- Gd,Ta-codoped polar orthorhombic Hf0.5Zr0.5O2 (Pca2₁) with 6.25% Gd and 6.25% Ta on the cation sites, at zero stress, single quasirandom Hf14Zr14Gd2Ta2O64 supercell without domain walls, tensor axes: 1 long axis, 3 along P (P = 0 in fluorite): r2SCAN (remark: not checked against measurements) C11 350 GPa, C22 392 GPa, C33 381 GPa, C23 128 GPa, C13 104 GPa, C12 135 GPa
- bare Ru(0001), C atom (bonded to 3 H and C; one of 2 alike) of intact adsorbed Ru(EtCp)2, coverage 0.99 per nm²: PBEsol ΔSCF on r2SCAN+rVV10 geometries (remark: its lab check passed, but had no case like this; at best metastable, as a reacted form is lower) EB(C 1s) (EF = 0, calibrated to one experimental line) 284.86 eV
- CHCC* → CH* + C2* on Al/Ir-terminated IrAl(110): rev-vdW-DF2 (remark: this method missed its lab check) activation energy (Ea) relative to the adsorbed reactant state 0.86 eV
- the MnP-type NiSi(010) / 3.5 O atoms per nm² / MnP-type NiSi(010) junction, listed from the bottom up, close-packed rows parallel: RPBE (remark: the same calculation in r2SCAN missed its lab check; an idealized interface; the parted faces rebuild; a lower structure may exist) minimum work of separation 2.09 J m⁻²
- the reaction CH3CO* → CH3* + CO* on Mo(111): RPBE//rev-vdW-DF2 activation energy (Ea) relative to the adsorbed reactant state 0.68 eV
- AlMe2Cl adsorbed on AlN(10-10), with one OH on each top Al and one H on each top N, not dissociated, surface concentration 1.08E14 cm-2: ωB97M-V//r2SCAN+rVV10 (remark: not checked against measurements; counts from the monomer, though the vapour can be largely dimers; the surface is metastable, as it has a lower form) binding energy to the surface (negative if bound) -1.77 eV
- WF + Cl⁻ channel of DEA to gaseous WFCl: ωB97M-V//ωB97X-D3(BJ) (remark: not checked against measurements; includes a large, rough spin-orbit shift; a ground state's spin is unsure) Eth (thermochemical, 0 K) 1.48 eV
- hexagonal gallium(III) nitride, platinum substitutional on gallium, charge q = 0, 2S = 3, n_def = 1×10²⁰ cm⁻³, direction-averaged: r2SCAN + T-matrix and Boltzmann transport (remark: this method missed its lab check; leaves out scattering by the defect's spin or reorientation) phonon thermal conductivity at 200 K 123 W m-1 K-1, phonon thermal conductivity at 400 K 77.2 W m-1 K-1, phonon thermal conductivity at 600 K 57.9 W m-1 K-1
- gas-phase reaction Sn(hmds)2 + H2O → Sn(hmds)(OH) + SiMe3(NHSiMe3), hmds: bis(trimethylsilyl)amido: ωB97M(2)//PBE0-D3(BJ) (remark: not checked against measurements) ΔH_rxn at 298 K -31.7 kJ mol⁻¹
- gas-phase reaction V(OEt)4 → V(OEt)3 + OEt: a collision-limit estimate on PBE0-D3(BJ) (remark: not checked against measurements) upper bound on log10(k∞/s⁻¹) at 200 °C -14.8, upper bound on log10(k∞/s⁻¹) at 300 °C -8.6, upper bound on log10(k∞/s⁻¹) at 400 °C -4.2
- amorphous phase of In-Ga-Zn-O with 3:1:1 cation stoichiometry, In atom (bonded to 4 O and 1 H; to 5 O without the defect; 1.87 Å from the defect) at an O vacancy holding two H (charge 0; as two H on metals; the missing O was bonded to 3 In; nearest metals In at 2.0 Å, In at 2.2 Å, In at 2.5 Å, Zn at 2.6 Å and In at 3.6 Å): LAK on r2SCAN geometries (remark: such values missed their lab check, which had only other elements; a learned potential made the glass) ¹¹⁵In NQCC (C_Q) 185 MHz
- α-cristobalite SiO2(101) with 4.9 single silanols per nm², reaction O-Hf(NEtMe)3* + NH3 → O-Hf(NH2)(NEtMe)2* + HNEtMe (co-reactant's ligand exchange; following O-H* + Hf(NEtMe)4 → O-Hf(NEtMe)3* + HNEtMe; the grafted Hf is bonded to one O and one OH of the surface), 1.63 nm² cell: HSE06-D3(BJ)//r2SCAN+rVV10 (remark: not checked against measurements; other bonds change too) E_rxn (separated products vs. separated reactants) -1.67 eV, energy change from separated reactants to products still adsorbed on the surface -0.55 eV
- electron-induced dipolar dissociation of gaseous RuFCl3 into Cl⁻ and RuFCl2⁺: CCSD(T)//ωB97X-D3(BJ) (remark: not checked against measurements; some of this molecule's thresholds have a large triples correction; a ground state's spin is unsure) Eth (thermochemical, 0 K) 8.59 eV
- freestanding (001)-oriented monoclinic HfO2 (P21/c) thin film with a thickness of 6 cation layers, 2×1 cell, bare, doped with 1 Ti for Hf per 53 Å² cell, dopants in the outermost cation layer: one-shot HSE06 on r2SCAN+rVV10 orbitals and geometries (remark: the same calculation in r2SCAN+rVV10 missed its lab check) E_seg (vs. middle of the film, negative = favorable) -0.564 eV per Ti
- low-density non-crystalline InGaZnO4 (mass density 4.75 g/cm³), H atom (neighbours Ga at 1.60 Å (which has 3 O), Zn at 1.77 Å (3 O); nearest O at 2.76 and 2.77 Å) at an O vacancy holding one H (charge -1; as H on metal; the missing O was bonded to 1 Ga and 3 Zn; nearest metals Ga at 1.7 Å, Zn at 1.8 Å, Zn at 2.1 Å, Ga at 3.7 Å and In at 3.7 Å): LAK on r2SCAN geometries (remark: such values missed their lab check, which had only other elements; a learned potential made the glass; it may ionize in a larger cell; metals trap two of the electrons, and in HSE06 such forms are almost never as stable as charge +1) C_Q(²H) 0.078 MHz, EFG asymmetry parameter η 0.30
- a single Cu adatom on Cu(100) with Ge in a quarter of its top layer: transition-state theory on PBEsol with r2SCAN+rVV10's prefactor (remark: not checked against measurements; the added element's arrangement is assumed) single-path hopping rate in the most favourable direction at 25 °C 110 s⁻¹, single-path hopping rate in the most favourable direction at 100 °C 15000 s⁻¹, single-path hopping rate in the most favourable direction at 250 °C 3.9e+06 s⁻¹, single-path hopping rate in the most favourable direction at 400 °C 8.5e+07 s⁻¹
- surface Al vacancy on Al-terminated RuAl(111) (CsCl structure), bulk-terminated, minimum-surface-energy termination: PBEsol (remark: the same calculation in r2SCAN missed its lab check on pure metals' adatoms; this ideal face wouldn't be stable in equilibrium; uses lower magnetic states in which it wasn't relaxed) activation energy for migration 1.21 eV, Q (E_f + Em) for the stoichiometric crystal at 300 °C 1.75 eV
- Ru2Si (space group Pnma), freestanding nanowire (growth direction [010], diameter 0.45 nm), 5 atoms per unit cell, composition Ru3Si2: RPBE on rescaled r2SCAN geometries (remark: not checked against measurements) excess energy with respect to bulk at 0 K with diamond-cubic silicon as the reference for surplus atoms 1.589 eV/atom, excess energy per unit nominal surface area at 0 K with diamond-structure silicon as the reference for surplus atoms 2.18 J m⁻²
- gaseous GaHCl2, name: dichlorohydridogallium: B2GP-PLYP-D3(BJ)//ωB97X-D3(BJ) (remark: not checked against measurements) adiabatic ionization potential 10.91 eV, electron affinity at the fixed neutral geometry 0.07 eV, adiabatic electron affinity 1.24 eV, anion vertical detachment energy 2.45 eV
- reaction C6H6* → CHCHCHCHCHCH* on Al-terminated γ-TiAl(110): rev-vdW-DF2 (remark: this method missed its lab check) activation energy (Ea) relative to the adsorbed reactant state 1.31 eV, transition-state level on the energy profile, with the gas-phase reactant as zero 0.82 eV
- amorphous Ga-Zn oxide (Ga:Zn = 1:5), O atom (of a hydroxyl; neighbours Zn at 2.02 Å (which has 4 O), Zn at 2.11 Å (5 O), Zn at 2.12 Å (4 O); H at 0.968 Å; 0.97 Å from the defect) at interstitial H (charge +1; as a hydroxyl; nearest metals Zn at 2.3 Å, Zn at 2.4 Å, Zn at 2.5 Å, Zn at 2.7 Å and Zn at 2.7 Å): LAK ΔSCF on r2SCAN geometries (remark: a learned potential made the glass; includes a lasting rearrangement of the glass; without the cell's charged background, about 0.2 eV higher per unit of positive charge) XPS chemical shift ΔEb of the O 1s level relative to its mean in the defect-free film 1.42 eV
- scandium monosilicide(111) surface (space group Cmcm), outer planes as cut: Sc/Si/Si/Sc at depths of 0.0/0.1/1.9/2.0 Å, axes: 4.0 × 9.9 × 3.7 Å: optB88-vdW//rev-vdW-DF2 (remark: not checked against measurements) electron work function 3.64 eV
- gas-phase reaction LaCp3(CO) → LaCp3 + CO: PBE0-D3(BJ) La-C bond length to the leaving ligand in the reactant 2.726 angstrom, total Wiberg-Mayer bond order to the leaving ligand 0.40, relaxed force constant of the breaking bond 42 N/m, sum of Bader atomic charges over the leaving ligand in the reactant -0.04 e, electronic dissociation energy with fragments kept at their geometries in the reactant 48 kJ mol⁻¹
- hydroxylated α-Al2O3(0001), with 15.3 bridging OH per nm², S atom (in CH3O3S; bonded to 3 O and C; accepting 2 H bonds from O) of the adsorbed product of the step OH* + MeSO3H → O3SMe* + H2O, coverage 0.73 per nm²: PBEsol ΔSCF on r2SCAN+rVV10 geometries (remark: its lab check passed, but had no case like this; the product may have lower forms) BE(S 2p3/2) relative to E_vac of the surface prior to adsorption (single-line experimental calibration) 172.41 eV
- gaseous WHCl2, name: dichlorohydridotungsten: r2SCAN-D4//ωB97X-D3(BJ) (remark: not checked against measurements) VIE 8.26 eV, adiabatic ionization potential 8.00 eV, electron affinity at the fixed neutral geometry 1.43 eV, adiabatic electron affinity 1.75 eV, anion vertical detachment energy 2.22 eV
- diamond cubic silicon (space group Fd-3m), substitutional nickel atom, most stable geometry for each charge state: HSE06 (remark: the spin is unsure) CTL (+1/0) referenced to the valence band edge, cell volume changed hydrostatically by -1.5% 0.102 eV, CTL (+1/0) referenced to the valence band edge, cell volume changed hydrostatically by +1.5% 0.135 eV, Fermi level above EV at which the stable charge state changes between +1 and 0, for the lowest-energy defect orientation at +1% strain under uniaxial stress along [110] 0.061 eV
- vacant O site in amorphous In–Ga–Zn oxide (In:Ga:Zn = 4:1:1), realization no. 5 of the 174-atom cell: r2SCAN + transition-state theory (remark: a learned potential made the glass; not checked against measurements; a lower path may be missing) activation energy Ea for diffusion of the defect with charge +2 between 100 and 400 °C 1.62 eV, log10 of the diffusion pre-exponential factor D0 in cm²/s, charge state +2, 100 to 400 °C 0.4
- 180° domain wall on the (010) plane of Pca2_1 Hf0.929Si0.071O2, Pbca-type wall with reversal of the tetragonal pattern, polar layer facing polar layer, one random supercell of 168 sites: LDA on r2SCAN+rVV10 geometries (remark: not checked against measurements) domain wall energy -11 mJ/m²
- an isolated pair of neutral Tc and Ir atoms, lowest electronic state found, spin-unrestricted: scalar-relativistic r2SCAN expectation value of S² at a separation of 0.8 Å 6.10, expectation value of S² at a separation of 0.9 Å 6.04, expectation value of S² at a separation of 1 Å 6.03, expectation value of S² at a separation of 1.1 Å 6.01, expectation value of S² at a separation of 1.2 Å 2.00, expectation value of S² at a separation of 1.3 Å 2.00
- Hf(OH)2 + O⁻ channel of DEA to gaseous HfO(OH)2: ωB97M-V//ωB97X-D3(BJ) (remark: not checked against measurements) Eth (thermochemical, 0 K) 5.31 eV
- clean (100) surface of TiN, N atom (in C2H6N; bonded to 2 C, and to Ti of the surface) of the adsorbed product of the step Hf(NMe2)4 → Hf(NMe2)3* + NMe2*, surface coverage 0.86 nm⁻²: r2SCAN+rVV10 (remark: the program warned about the relaxation's electronic state; the product may have lower forms) N–C bond length 1.44 angstrom, N(adsorbate)-Ti(surface) bond distance 1.99 angstrom, height above the topmost non-hydrogen atom of the adsorbate-free surface 2.1 angstrom
- Ge-Ge bond cleavage by HF in the germanium cluster model Ge(GeH3)(OH)2-GeH3 in water, 1 M etchant, 3 more waters treated explicitly, associative channel: ωB97M-V/SMD//B3LYP-D4 (remark: this method missed its lab check; ωB97M-V's barriers for Ge and SiGe are far above those from measured etch rates) gas-phase electronic energy term in the Gibbs free energy barrier ΔG‡ at 25 °C 94.5 kJ mol⁻¹, implicit solvation contribution to the free energy barrier at 25 °C -2.8 kJ mol⁻¹, vibrational zero-point term in the activation Gibbs energy at T = 25 °C -10.7 kJ mol⁻¹, thermal enthalpy term in the activation free energy at 25 °C 0.1 kJ mol⁻¹, entropic barrier −TΔS‡ at 25 °C 49.3 kJ mol⁻¹